Relaxed structures from a DFT study of Sn on Zn's site at the perfect basal screw dislocation in ZnO (P63mc)

They can include metastable forms and reference structures, such as a clean host or a free molecule. Learned potentials proposed many of the starting structures, and made any amorphous part.

The defect in the dipole's cell (O288SnZn287), relaxed in r2SCAN:
576
Lattice="16.8602 -15.5683 1.6174 16.7856 15.5684 -1.618 0 0 12.941" pbc="T T T"
O 23.573 7.472 -0.689
Zn 10.491 8.063 -0.638
O 12.359 7.459 -0.462
Zn 21.717 8.113 -0.49
O 21.719 10.089 -0.473
Zn 12.361 10.673 -0.467
O 21.717 4.884 -0.402
Zn 12.363 5.486 -0.395
O 17.97 7.483 -0.393
Zn 16.099 8.099 -0.381
O 16.103 10.073 -0.382
Zn 17.969 10.702 -0.38
O 16.106 4.879 -0.307
Zn 17.97 5.509 -0.308
O 17.967 12.676 -0.3
Zn 16.096 13.29 -0.289
O 12.338 2.274 -0.187
Zn 21.717 2.91 -0.231
O 17.961 2.285 -0.145
Zn 16.094 2.908 -0.133
O 16.131 -0.307 0.128
Zn 17.993 0.32 0.127
O 21.771 -0.307 0.18
Zn 12.381 0.314 0.192
O 3.932 2.286 0.209
Zn 30.115 2.906 0.186
O 17.994 -2.899 0.31
Zn 16.124 -2.28 0.298
O 12.386 -2.907 0.379
Zn 21.753 -2.286 0.412
O 10.537 -0.302 0.41
Zn 23.616 0.335 0.443
O 26.336 2.237 0.376
Zn 7.712 2.86 0.461
Zn 10.529 -2.267 0.577
O 7.712 4.837 0.593
Zn 26.378 5.48 0.602
O 10.526 -5.495 0.671
Zn 23.613 -4.903 0.689
O 23.598 -2.926 0.676
Zn 24.518 8.1 0.929
O 27.363 -5.53 0.971
Zn 6.795 -4.852 0.959
O 6.788 -2.873 1.006
O 24.539 4.847 1.009
Zn 9.549 5.46 1.013
O 9.547 7.438 0.98
Zn 27.366 -2.293 1.075
Zn 24.553 2.872 1.136
O 20.774 7.485 1.122
Zn 20.775 10.704 1.145
Zn 4.925 -2.27 1.222
O 13.303 4.87 1.223
Zn 20.775 5.511 1.216
O 15.165 7.473 1.236
Zn 13.295 8.085 1.157
Zn 18.907 8.105 1.225
O 13.302 10.059 1.15
O 18.909 10.081 1.235
Zn 15.165 10.69 1.238
O 29.226 -2.923 1.255
O 27.4 -0.329 1.275
Zn 6.781 0.352 1.289
O 9.486 2.244 1.254
O 18.91 4.887 1.308
Zn 15.167 5.499 1.311
O 15.165 12.664 1.329
Zn 18.903 13.298 1.319
O 4.937 -0.296 1.434
O 20.757 2.279 1.384
Zn 13.286 2.903 1.433
O 32.968 -0.306 1.497
Zn 1.187 0.322 1.498
Zn 29.237 0.311 1.45
O 15.152 2.283 1.483
Zn 18.899 2.915 1.472
O 15.194 -13.284 1.749
O 18.948 -0.305 1.739
Zn 15.189 0.315 1.742
Zn 18.933 -12.655 1.753
O 13.329 -0.31 1.813
Zn 20.81 0.33 1.792
O 29.179 2.273 1.81
Zn 4.877 2.913 1.83
O 18.943 -10.682 1.919
Zn 15.203 -10.067 1.921
O 15.189 -2.903 1.916
Zn 18.936 -2.278 1.923
O 13.337 -10.694 2.011
Zn 20.81 -10.064 2.007
O 15.196 -8.093 1.999
Zn 18.941 -7.469 2.008
O 18.942 -5.493 2.004
Zn 15.195 -4.877 2.003
O 20.801 -2.899 2.029
Zn 13.322 -2.28 1.994
Zn 9.547 0.331 2.017
Zn 27.326 2.894 1.986
O 20.806 -8.091 2.111
Zn 13.328 -7.475 2.081
O 13.33 -5.501 2.096
Zn 20.81 -4.877 2.097
O 24.631 -0.303 2.069
O 6.708 2.251 2.054
O 9.572 -2.887 2.198
O 27.33 4.857 2.22
Zn 6.76 5.468 2.216
O 9.582 -8.11 2.262
Zn 24.555 -7.5 2.312
O 24.563 -5.521 2.301
Zn 9.586 -4.862 2.285
Zn 24.572 -2.274 2.267
O 23.575 7.465 2.542
O 7.733 -5.49 2.576
Zn 26.416 -4.891 2.583
Zn 7.742 -2.246 2.631
O 10.506 4.849 2.631
Zn 23.582 5.487 2.618
Zn 10.488 8.076 2.594
O 26.403 -2.915 2.684
Zn 21.718 8.105 2.739
O 3.985 -2.888 2.837
O 23.53 2.237 2.768
O 21.716 4.887 2.834
Zn 12.361 5.49 2.84
O 12.354 7.464 2.774
O 17.969 7.483 2.841
O 21.719 10.082 2.76
Zn 12.358 10.678 2.766
Zn 30.157 -2.287 2.874
O 7.791 -0.274 2.865
Zn 26.387 0.323 2.876
Zn 10.482 2.889 2.874
O 16.104 4.88 2.929
Zn 17.969 5.51 2.924
Zn 16.099 8.099 2.854
O 16.104 10.073 2.854
Zn 17.97 10.7 2.853
O 17.967 12.675 2.935
Zn 16.098 13.291 2.947
O 12.337 2.274 3.047
Zn 21.703 2.915 3
O 2.129 -0.299 3.114
O 30.176 -0.317 3.063
Zn 3.991 0.336 3.06
Zn 32.033 0.316 3.119
O 17.957 2.286 3.087
Zn 16.091 2.909 3.101
Zn 17.997 0.32 3.349
O 17.999 -13.281 3.371
Zn 16.134 -12.659 3.366
O 16.133 -0.306 3.36
O 21.762 -0.305 3.417
Zn 12.38 0.314 3.425
O 3.932 2.287 3.446
Zn 30.123 2.909 3.425
O 16.14 -10.687 3.539
Zn 18.007 -10.062 3.537
O 17.996 -2.898 3.54
Zn 16.127 -2.279 3.531
O 21.752 -10.684 3.623
Zn 12.401 -10.07 3.63
O 18.002 -8.088 3.625
Zn 16.134 -7.47 3.616
O 16.135 -5.495 3.621
Zn 18.002 -4.873 3.62
O 12.384 -2.908 3.613
Zn 21.749 -2.281 3.64
O 10.536 -0.302 3.644
Zn 23.6 0.354 3.605
O 26.321 2.244 3.599
O 12.387 -8.096 3.699
Zn 21.755 -7.477 3.725
O 21.756 -5.499 3.713
Zn 12.389 -4.881 3.711
Zn 7.713 2.862 3.697
Zn 10.529 -2.266 3.811
O 7.714 4.838 3.829
Zn 26.375 5.487 3.834
O 23.61 -8.121 3.93
Zn 10.524 -7.474 3.879
O 10.526 -5.497 3.905
Zn 23.618 -4.873 3.909
O 23.606 -2.894 3.886
O 27.357 -5.515 4.2
Zn 6.793 -4.851 4.192
O 6.788 -2.873 4.241
O 24.536 4.854 4.238
Zn 9.549 5.468 4.247
O 9.546 7.447 4.213
Zn 24.516 8.105 4.157
Zn 27.359 -2.279 4.299
Zn 24.542 2.881 4.338
Zn 20.77 5.517 4.445
O 20.772 7.49 4.355
Zn 13.293 8.089 4.391
O 13.299 10.064 4.383
Zn 20.776 10.705 4.377
O 29.215 -2.917 4.487
Zn 4.926 -2.268 4.457
O 27.376 -0.314 4.478
Zn 6.782 0.353 4.524
O 9.486 2.243 4.491
O 13.301 4.872 4.458
O 18.906 4.891 4.543
Zn 15.165 5.502 4.545
O 15.162 7.476 4.47
Zn 18.905 8.108 4.459
O 18.909 10.083 4.47
Zn 15.163 10.692 4.472
O 20.748 2.287 4.621
O 15.16 12.666 4.562
Zn 18.904 13.298 4.554
O 4.939 -0.295 4.67
O 32.969 -0.305 4.736
Zn 1.188 0.323 4.735
Zn 29.22 0.315 4.672
O 15.148 2.283 4.716
Zn 13.283 2.905 4.667
Zn 18.889 2.919 4.704
O 15.199 -13.284 4.986
Zn 18.934 -12.654 4.99
O 13.325 -0.31 5.046
O 18.938 -0.305 4.972
Zn 15.184 0.316 4.971
Zn 20.794 0.337 5.007
O 29.17 2.276 5.04
O 15.189 -2.903 5.148
Zn 4.877 2.917 5.065
O 13.341 -10.692 5.248
O 18.944 -10.681 5.154
Zn 15.206 -10.066 5.157
Zn 20.811 -10.062 5.24
O 15.197 -8.092 5.234
Zn 18.941 -7.469 5.241
O 18.943 -5.493 5.237
Zn 15.195 -4.877 5.236
Zn 13.322 -2.28 5.228
Zn 18.935 -2.279 5.155
Zn 27.319 2.904 5.205
O 20.807 -8.088 5.343
Zn 13.329 -7.473 5.316
O 13.33 -5.499 5.331
Zn 20.811 -4.876 5.327
O 20.802 -2.898 5.259
O 24.623 -0.289 5.261
Zn 9.548 0.331 5.253
O 6.708 2.252 5.289
O 9.573 -2.885 5.433
Zn 6.762 5.473 5.45
O 9.582 -8.105 5.496
Zn 24.554 -7.487 5.542
O 24.559 -5.506 5.527
Zn 9.587 -4.86 5.518
Zn 24.569 -2.264 5.485
O 27.33 4.864 5.451
O 7.733 -5.486 5.809
Zn 26.413 -4.88 5.814
Zn 23.576 5.506 5.839
O 23.573 7.481 5.773
Zn 10.487 8.082 5.827
O 26.398 -2.901 5.913
Zn 7.742 -2.246 5.866
O 10.506 4.851 5.864
O 23.522 2.259 5.977
O 12.352 7.467 6.009
Zn 21.715 8.115 5.971
O 21.719 10.09 5.994
Zn 12.358 10.682 6.001
O 3.985 -2.888 6.071
Zn 30.152 -2.284 6.105
O 7.792 -0.274 6.1
Zn 26.381 0.337 6.079
Zn 10.483 2.891 6.109
O 21.713 4.902 6.067
Zn 12.361 5.493 6.076
O 17.967 7.488 6.076
Zn 16.097 8.102 6.088
O 16.103 10.076 6.088
Zn 17.969 10.703 6.087
Zn 21.691 2.933 6.229
O 16.101 4.882 6.163
Zn 17.964 5.515 6.157
O 17.965 12.677 6.169
Zn 16.096 13.293 6.181
O 2.13 -0.298 6.349
O 30.16 -0.313 6.289
Zn 3.992 0.338 6.295
O 12.338 2.275 6.284
O 17.947 2.287 6.319
Zn 16.081 2.912 6.334
Zn 32.022 0.316 6.351
O 17.999 -13.279 6.608
Zn 16.135 -12.659 6.605
O 16.118 -0.309 6.592
O 21.746 -0.301 6.64
Zn 17.976 0.321 6.574
Zn 12.382 0.314 6.662
O 3.933 2.288 6.681
Zn 30.112 2.909 6.658
O 16.141 -10.687 6.776
Zn 18.007 -10.062 6.772
O 12.386 -2.905 6.849
O 17.992 -2.901 6.77
Zn 16.123 -2.281 6.764
Zn 23.57 0.381 6.76
O 26.321 2.25 6.821
O 21.752 -10.679 6.858
Zn 12.402 -10.066 6.863
O 12.388 -8.092 6.934
O 18.001 -8.088 6.859
Zn 16.133 -7.47 6.851
O 16.132 -5.496 6.856
O 21.758 -5.501 6.942
Zn 12.391 -4.878 6.946
Zn 18 -4.876 6.851
Zn 21.744 -2.28 6.872
O 10.537 -0.302 6.881
Zn 7.713 2.863 6.932
Zn 21.756 -7.481 6.956
Zn 10.53 -2.266 7.047
Zn 10.526 -7.466 7.11
O 10.527 -5.49 7.138
Zn 23.615 -4.87 7.138
O 23.607 -2.883 7.113
O 7.713 4.84 7.064
Zn 26.384 5.508 7.063
O 23.613 -8.115 7.162
O 27.354 -5.507 7.43
Zn 6.795 -4.851 7.428
O 9.544 7.448 7.444
Zn 24.514 8.103 7.395
O 6.789 -2.872 7.476
Zn 27.358 -2.28 7.529
Zn 24.559 2.93 7.515
O 24.541 4.895 7.458
Zn 9.548 5.469 7.481
O 20.77 7.505 7.589
Zn 13.294 8.091 7.626
O 13.299 10.065 7.616
Zn 20.776 10.704 7.614
O 29.212 -2.911 7.721
Zn 4.926 -2.269 7.692
O 27.353 -0.307 7.699
O 9.486 2.244 7.725
O 13.303 4.871 7.692
Zn 20.761 5.536 7.674
O 15.163 7.476 7.706
Zn 18.9 8.114 7.695
O 18.907 10.088 7.705
Zn 15.163 10.694 7.707
Zn 6.782 0.353 7.759
O 20.733 2.297 7.849
O 18.902 4.897 7.776
Zn 15.166 5.502 7.783
O 15.16 12.668 7.796
Zn 18.903 13.298 7.788
O 4.939 -0.295 7.905
Zn 29.215 0.315 7.902
Zn 13.285 2.904 7.904
Zn 18.868 2.928 7.935
O 32.964 -0.303 7.966
Zn 1.185 0.323 7.968
O 15.151 2.284 7.956
O 15.19 -13.284 8.22
Zn 18.935 -12.652 8.226
O 18.907 -0.312 8.199
Zn 15.188 0.315 8.213
Zn 20.74 0.35 8.197
O 13.328 -0.309 8.284
O 29.155 2.275 8.274
Zn 4.878 2.917 8.3
O 18.945 -10.679 8.391
Zn 15.203 -10.066 8.392
O 15.191 -2.902 8.386
Zn 18.926 -2.286 8.387
Zn 27.307 2.915 8.44
O 13.337 -10.692 8.483
Zn 20.811 -10.058 8.476
O 15.195 -8.092 8.47
Zn 18.937 -7.474 8.477
O 18.934 -5.498 8.472
Zn 15.196 -4.876 8.472
O 20.791 -2.919 8.479
Zn 13.323 -2.279 8.464
O 24.566 -0.277 8.527
Zn 9.549 0.331 8.489
O 6.708 2.252 8.524
O 20.808 -8.083 8.578
Zn 13.328 -7.471 8.552
O 13.33 -5.498 8.567
Zn 20.804 -4.899 8.554
O 9.585 -8.088 8.73
O 9.573 -2.885 8.668
Zn 24.57 -2.304 8.719
O 27.325 4.871 8.684
Zn 6.761 5.475 8.684
Zn 24.554 -7.481 8.776
O 24.558 -5.497 8.76
Zn 9.586 -4.862 8.754
O 7.732 -5.486 9.045
O 23.574 7.474 9.012
Zn 26.418 -4.879 9.052
Zn 7.742 -2.247 9.101
O 10.506 4.852 9.098
Zn 23.578 5.496 9.077
Zn 10.49 8.071 9.059
O 26.4 -2.894 9.15
O 23.512 2.381 9.155
O 12.356 7.463 9.243
Zn 21.716 8.109 9.211
O 21.718 10.087 9.231
Zn 12.359 10.682 9.236
O 3.984 -2.887 9.307
Zn 30.152 -2.282 9.341
O 7.792 -0.274 9.336
Zn 26.462 0.347 9.326
Zn 10.483 2.891 9.344
O 21.7 4.933 9.302
Zn 12.362 5.489 9.311
O 17.969 7.487 9.313
Zn 16.098 8.101 9.324
O 16.102 10.076 9.323
Zn 17.968 10.704 9.324
O 16.106 4.881 9.399
Zn 17.97 5.514 9.399
O 17.965 12.679 9.404
Zn 16.095 13.292 9.416
O 30.159 -0.31 9.516
Zn 3.991 0.337 9.529
O 12.338 2.275 9.519
Zn 21.641 2.981 9.455
O 2.128 -0.298 9.582
Zn 32.022 0.317 9.584
O 17.959 2.287 9.563
Zn 16.09 2.91 9.574
O 17.996 -13.279 9.842
Zn 16.131 -12.659 9.837
O 21.674 -0.358 9.834
O 16.129 -0.307 9.833
Zn 17.99 0.321 9.826
Zn 12.382 0.314 9.898
O 3.932 2.288 9.915
Zn 30.108 2.907 9.89
O 16.138 -10.688 10.01
Zn 18.005 -10.063 10.008
O 17.996 -2.9 10.012
Zn 16.126 -2.28 10.002
O 21.753 -10.679 10.093
Zn 12.4 -10.065 10.099
O 18 -8.089 10.096
Zn 16.131 -7.47 10.088
O 16.132 -5.496 10.092
Zn 18 -4.877 10.09
O 12.386 -2.905 10.085
Zn 21.72 -2.361 10.106
O 10.537 -0.303 10.116
O 26.307 2.252 10.06
O 12.387 -8.092 10.17
Zn 21.754 -7.475 10.195
O 21.752 -5.491 10.184
Zn 12.391 -4.878 10.183
Sn 23.566 0.45 10.17
Zn 7.712 2.863 10.166
Zn 10.53 -2.267 10.283
O 7.713 4.841 10.297
Zn 26.385 5.5 10.306
O 23.612 -8.112 10.394
Zn 10.525 -7.465 10.351
O 10.527 -5.489 10.376
Zn 23.618 -4.88 10.381
O 23.606 -2.882 10.357
Zn 24.513 8.1 10.633
O 27.36 -5.52 10.658
Zn 6.794 -4.852 10.664
O 6.788 -2.873 10.712
O 24.534 4.89 10.713
Zn 9.549 5.467 10.717
O 9.547 7.447 10.681
Zn 27.358 -2.276 10.782
Zn 24.554 2.954 10.831
O 20.771 7.503 10.832
Zn 20.776 10.704 10.849
Zn 4.926 -2.269 10.927
O 27.38 -0.308 10.949
O 13.304 4.869 10.927
Zn 20.769 5.535 10.935
O 15.164 7.474 10.941
Zn 13.294 8.087 10.861
Zn 18.902 8.113 10.932
O 13.299 10.061 10.851
O 18.907 10.087 10.94
Zn 15.163 10.691 10.943
O 29.218 -2.913 10.955
Zn 6.781 0.353 10.994
O 9.486 2.244 10.959
O 18.911 4.888 11.015
Zn 15.168 5.5 11.017
O 15.163 12.665 11.032
Zn 18.903 13.297 11.024
O 4.938 -0.295 11.139
Zn 29.23 0.312 11.148
O 20.763 2.274 11.088
Zn 13.287 2.902 11.139
O 32.963 -0.303 11.199
Zn 1.184 0.322 11.202
O 15.153 2.283 11.191
Zn 18.897 2.917 11.18
O 18.932 -0.309 11.448
Zn 15.19 0.315 11.449
O 15.187 -13.283 11.454
Zn 18.933 -12.654 11.46
O 13.33 -0.309 11.52
Zn 20.773 0.327 11.523
O 29.166 2.274 11.512
Zn 4.876 2.915 11.535
O 18.944 -10.681 11.626
Zn 15.201 -10.067 11.628
O 15.191 -2.902 11.622
Zn 18.928 -2.285 11.631
O 13.335 -10.694 11.717
Zn 20.81 -10.061 11.71
O 15.195 -8.093 11.706
Zn 18.938 -7.472 11.713
O 18.937 -5.495 11.709
Zn 15.195 -4.877 11.709
O 20.796 -2.908 11.745
Zn 13.323 -2.279 11.7
Zn 9.548 0.331 11.723
Zn 27.311 2.887 11.69
O 20.807 -8.087 11.812
Zn 13.328 -7.474 11.79
O 13.33 -5.499 11.803
Zn 20.806 -4.891 11.81
O 6.708 2.253 11.758
O 9.572 -2.886 11.904
O 24.704 -0.407 11.91
O 27.323 4.853 11.921
Zn 6.761 5.468 11.92
O 9.583 -8.096 11.967
Zn 24.553 -7.491 12.013
O 24.559 -5.507 12
Zn 9.585 -4.862 11.992
Zn 24.588 -2.367 12.007
O 7.732 -5.489 12.282
Zn 26.43 -4.918 12.292
Zn 7.742 -2.246 12.336
O 10.506 4.85 12.334
Zn 23.578 5.498 12.343
O 26.437 -2.948 12.393
O 3.984 -2.888 12.542
O 23.552 2.237 12.492
Zn 30.153 -2.287 12.579
O 7.791 -0.274 12.571
Zn 26.432 0.31 12.622
Zn 10.483 2.889 12.578
O 2.128 -0.299 12.817
O 30.168 -0.315 12.761
Zn 3.991 0.336 12.764
Zn 32.028 0.316 12.822
O 17.996 -13.28 13.076
Zn 16.13 -12.66 13.07
O 16.139 -10.688 13.245
Zn 18.005 -10.063 13.243
O 21.751 -10.681 13.328
Zn 12.396 -10.073 13.336
O 18.002 -8.088 13.332
Zn 16.133 -7.471 13.323
O 16.133 -5.496 13.328
Zn 18.001 -4.875 13.328
O 12.385 -8.098 13.405
Zn 21.752 -7.488 13.433
O 21.749 -5.51 13.423
Zn 12.39 -4.879 13.418
O 23.613 -8.119 13.632
Zn 10.523 -7.471 13.589
